Formula  Symmetry  System  Functional  Result
Ca₂AgSn  Fm-3m  Sn-119 Moessbauer spectrometry  r²SCAN  Sn isomer shift δ (vs. CaSnO₃ or SnO₂) 1.98 mm/s; QS(Sn) 0.00 mm/s
La₂Co₂Sn  C2/c  Sn-119 Moessbauer spectrometry  r²SCAN  Sn isomer shift δ (vs. CaSnO₃ or SnO₂) 1.72 mm/s; QS(Sn) -0.19 mm/s; EFG Vzz (Sn) 2.23 ×10²¹ V/m²; Sn-site field-gradient asymmetry parameter 0.49
Cs₂HgSn₃Br₈  R3m  Sn-119 Moessbauer spectrometry  r2SCAN+rVV10  Sn isomer shift δ (vs. CaSnO₃ or SnO₂) 4.25 mm/s; QS(Sn) -0.36 mm/s; EFG Vzz (Sn) 4.14 ×10²¹ V/m²; Sn-site field-gradient asymmetry parameter 0.47
Ag₃Sn₂GeTe₆  C2/m  Sn-119 Moessbauer spectrometry  r2SCAN+rVV10  Sn isomer shift δ (vs. CaSnO₃ or SnO₂) 2.63 mm/s; QS(Sn) 0.05 mm/s; EFG Vzz (Sn) -0.63 ×10²¹ V/m²; Sn-site field-gradient asymmetry parameter 0.43
Sr₃Sn₄Sb  I4/mcm  Sn-119 Moessbauer spectrometry  r²SCAN  Sn isomer shift δ (vs. CaSnO₃ or SnO₂) 2.28 mm/s; QS(Sn) -0.46 mm/s; EFG Vzz (Sn) 5.51 ×10²¹ V/m²; Sn-site field-gradient asymmetry parameter 0.09
Mn₂TiSnO₆  R3  Sn-119 Moessbauer spectrometry  r²SCAN  Sn isomer shift δ (vs. CaSnO₃ or SnO₂) 0.15 mm/s; QS(Sn) -0.22 mm/s; EFG Vzz (Sn) 2.60 ×10²¹ V/m²; Sn-site field-gradient asymmetry parameter 0.00
Pd₇SnAs₂Te₂  I4/mmm  Sn-119 Moessbauer spectrometry  r²SCAN  Sn isomer shift δ (vs. CaSnO₃ or SnO₂) 1.64 mm/s; QS(Sn) -0.26 mm/s; EFG Vzz (Sn) 3.20 ×10²¹ V/m²; Sn-site field-gradient asymmetry parameter 0.00
Ca₄Ga₃Sn  Pmm2  Sn-119 Moessbauer spectrometry  r²SCAN  Sn isomer shift δ (vs. CaSnO₃ or SnO₂) 1.87 mm/s; QS(Sn) 0.62 mm/s; EFG Vzz (Sn) -7.15 ×10²¹ V/m²; Sn-site field-gradient asymmetry parameter 0.48
C₁₆H₁₇ClO₂Sn  Cc  Sn-119 Moessbauer spectrometry  r2SCAN+rVV10  Sn isomer shift δ (vs. CaSnO₃ or SnO₂) 1.41 mm/s; QS(Sn) -4.00 mm/s; EFG Vzz (Sn) 48.1 ×10²¹ V/m²; Sn-site field-gradient asymmetry parameter 0.13
CuInSn  F-43m  Sn-119 Moessbauer spectrometry  r²SCAN  Sn isomer shift δ (vs. CaSnO₃ or SnO₂) 2.18 mm/s; QS(Sn) 0.00 mm/s
GdPt₂Sn  P6₃/mmc  Sn-119 Moessbauer spectrometry  r²SCAN  Sn isomer shift δ (vs. CaSnO₃ or SnO₂) 1.53 mm/s; QS(Sn) -1.32 mm/s; EFG Vzz (Sn) 16.0 ×10²¹ V/m²; Sn-site field-gradient asymmetry parameter 0.00
CaLaNi₄Sn₂  P-6m2  Sn-119 Moessbauer spectrometry  r²SCAN  Sn isomer shift δ (vs. CaSnO₃ or SnO₂) 1.50 mm/s; QS(Sn) -1.47 mm/s; EFG Vzz (Sn) 17.7 ×10²¹ V/m²; Sn-site field-gradient asymmetry parameter 0.00
Ag₁₄Sn₂Te₉  P-1  Sn-119 Moessbauer spectrometry  r2SCAN+rVV10  Sn isomer shift δ (vs. CaSnO₃ or SnO₂) 3.42 mm/s; QS(Sn) 0.39 mm/s; EFG Vzz (Sn) -4.46 ×10²¹ V/m²; Sn-site field-gradient asymmetry parameter 0.60
La₂YFeSn  P4/mmm  Sn-119 Moessbauer spectrometry  r²SCAN  Sn isomer shift δ (vs. CaSnO₃ or SnO₂) 1.79 mm/s; QS(Sn) -0.04 mm/s; EFG Vzz (Sn) 0.42 ×10²¹ V/m²; Sn-site field-gradient asymmetry parameter 0.00
Ti₁₂SnBi₃  Pmmm  Sn-119 Moessbauer spectrometry  r²SCAN  Sn isomer shift δ (vs. CaSnO₃ or SnO₂) 1.46 mm/s; QS(Sn) 0.10 mm/s; EFG Vzz (Sn) -1.18 ×10²¹ V/m²; Sn-site field-gradient asymmetry parameter 0.17
SrRh₂SnBi  P4/nmm  Sn-119 Moessbauer spectrometry  r²SCAN  Sn isomer shift δ (vs. CaSnO₃ or SnO₂) 1.69 mm/s; QS(Sn) 0.88 mm/s; EFG Vzz (Sn) -10.6 ×10²¹ V/m²; Sn-site field-gradient asymmetry parameter 0.00
LaAgSnTe₃  Cmcm  Sn-119 Moessbauer spectrometry  r2SCAN+rVV10  Sn isomer shift δ (vs. CaSnO₃ or SnO₂) 3.75 mm/s; QS(Sn) 0.37 mm/s; EFG Vzz (Sn) -4.40 ×10²¹ V/m²; Sn-site field-gradient asymmetry parameter 0.28
In₄Sn₄Bi  I4/mmm  Sn-119 Moessbauer spectrometry  r²SCAN  Sn isomer shift δ (vs. CaSnO₃ or SnO₂) 2.95 mm/s; QS(Sn) 0.18 mm/s; EFG Vzz (Sn) -2.11 ×10²¹ V/m²; Sn-site field-gradient asymmetry parameter 0.35
K₂CaSnBr₆  R3  Sn-119 Moessbauer spectrometry  r2SCAN+rVV10  Sn isomer shift δ (vs. CaSnO₃ or SnO₂) 4.26 mm/s; QS(Sn) -0.06 mm/s; EFG Vzz (Sn) 0.76 ×10²¹ V/m²; Sn-site field-gradient asymmetry parameter 0.00
Na2AgSnBr5  Cmc21  119Sn Mössbauer spectrum  r2SCAN+rVV10  Sn isomer shift δ (vs. CaSnO₃ or SnO₂) 4.21 mm/s; QS(Sn) 0.50 mm/s; EFG Vzz (Sn) -6.03 ×10²¹ V/m²; Sn-site field-gradient asymmetry parameter 0.14
Mg₂SnBi  P4/mmm  Sn-119 Moessbauer spectrometry  r2SCAN+rVV10  Sn isomer shift δ (vs. CaSnO₃ or SnO₂) 2.59 mm/s; QS(Sn) 0.69 mm/s; EFG Vzz (Sn) -8.30 ×10²¹ V/m²; Sn-site field-gradient asymmetry parameter 0.00
NiIrZnSn  F-43m  Sn-119 Moessbauer spectrometry  r²SCAN  Sn isomer shift δ (vs. CaSnO₃ or SnO₂) 1.14 mm/s; QS(Sn) 0.00 mm/s
Na₄Sn₂Si₃O₁₂  R-3c  Sn-119 Moessbauer spectrometry  r²SCAN  Sn isomer shift δ (vs. CaSnO₃ or SnO₂) -0.18 mm/s; QS(Sn) -0.26 mm/s; EFG Vzz (Sn) 3.18 ×10²¹ V/m²; Sn-site field-gradient asymmetry parameter 0.00
Sr6SnO8  Fm-3m  119Sn Mössbauer spectrum  r²SCAN  Sn isomer shift δ (vs. CaSnO₃ or SnO₂) 0.28 mm/s; QS(Sn) 0.00 mm/s